a single adsorbed titanium atom on (111)-oriented iridium strained 1.5% in biaxial tension was studied in transition-state theory on r²SCAN+rVV10 (remark: not checked against measurements), where its single-path hopping rate in the most favourable direction at 25 °C equals 82000 s⁻¹, its single-path hopping rate in the most favourable direction at 100 °C equals 2.8e+06 s⁻¹, its single-path hopping rate in the most favourable direction at 250 °C equals 1.6e+08 s⁻¹ and its single-path hopping rate in the most favourable direction at 400 °C equals 1.5e+09 s⁻¹.
a single adsorbed cobalt atom on (111)-oriented aluminum strained 3% in biaxial tension was studied in transition-state theory on RPBE (remark: not checked against measurements; the adatom is metastable, as it's lower once it enters or rearranges the surface; it's partly embedded in the top layer; the prefactor is assumed, and may be tenfold off), where its single-path hopping rate in the most favourable direction at 25 °C equals 23000 s⁻¹, its single-path hopping rate in the most favourable direction at 100 °C equals 1.4e+06 s⁻¹, its single-path hopping rate in the most favourable direction at 250 °C equals 1.7e+08 s⁻¹ and its single-path hopping rate in the most favourable direction at 400 °C equals 2.6e+09 s⁻¹.
a single Ti atom adsorbed on clean MgO(100) was studied in transition-state theory on HSE06//r²SCAN+rVV10 with r²SCAN+rVV10's prefactor (remark: the same calculation in r2SCAN+rVV10 missed its lab check on barriers), where its single-path hopping rate in the most favourable direction at 25 °C equals 7.5 s⁻¹, its single-path hopping rate in the most favourable direction at 100 °C equals 1200 s⁻¹, its single-path hopping rate in the most favourable direction at 250 °C equals 370000 s⁻¹ and its single-path hopping rate in the most favourable direction at 400 °C equals 9e+06 s⁻¹.
Within transition-state theory on r²SCAN+rVV10, an isolated Fe atom on pristine Pnma-NiSi(010) (b < a, c) (remark: this method missed its lab check on barriers; probably depends on the cell's size; functionals disagree on its spin; the thin slab distorts; the surface is metastable, as it has a lower form) is found to have a single-path hopping rate in the most favourable direction at 25 °C of 4.5e-05 s⁻¹, a single-path hopping rate in the most favourable direction at 100 °C of 0.12 s⁻¹, a single-path hopping rate in the most favourable direction at 250 °C of 1000 s⁻¹ and a single-path hopping rate in the most favourable direction at 400 °C of 160000 s⁻¹.
Within transition-state theory on RPBE with PBEsol's prefactor, a Mn monomer on Ru(101̄0) (remark: the same calculation in r2SCAN+rVV10 missed its lab check on barriers; the slab's magnetism may be an artefact; only a scale, as the barrier is under 3 kT) is found to have a single-path hopping rate in the most favourable direction at 250 °C of 3e+11 s⁻¹ and a single-path hopping rate in the most favourable direction at 400 °C of 5.3e+11 s⁻¹.
a single adsorbed manganese atom on (111)-oriented copper strained 3% in biaxial tension was studied in transition-state theory on RPBE with r²SCAN+rVV10's prefactor (remark: not checked against measurements; only a scale, as the barrier is under 3 kT), where its single-path hopping rate in the most favourable direction at 25 °C equals 5.4e+11 s⁻¹, its single-path hopping rate in the most favourable direction at 100 °C equals 6.7e+11 s⁻¹, its single-path hopping rate in the most favourable direction at 250 °C equals 8.6e+11 s⁻¹ and its single-path hopping rate in the most favourable direction at 400 °C equals 9.9e+11 s⁻¹.
a single Pt adatom on Rh(111) under 1.5% of biaxial tension was studied in transition-state theory on PBEsol (remark: not checked against measurements), where its single-path hopping rate in the most favourable direction at 25 °C equals 1.4e+09 s⁻¹, its single-path hopping rate in the most favourable direction at 100 °C equals 5.7e+09 s⁻¹, its single-path hopping rate in the most favourable direction at 250 °C equals 2.8e+10 s⁻¹ and its single-path hopping rate in the most favourable direction at 400 °C equals 6.7e+10 s⁻¹.